First-principles data

## InRbS2 (space group C2/c, #15)
r²SCAN+rVV10 results
bulk modulus B: 29 GPa